{"formula": "h-BN", "case": "N_B-N_B, at the measured lattice, charge -1, spin 1/2, about C1 symmetry, nucleus: B with 3 N at 1.43 to 1.44 Å, 2.43 Å from the atom with the most spin", "xc": "r²SCAN on HSE06 geometries", "remark": "a lower, rearranged state exists", "C_Q(¹¹B) [MHz]": 3.60, "∫(ρ↑ − ρ↓) dV over the atom's Voronoi cell [electrons]": 0.011}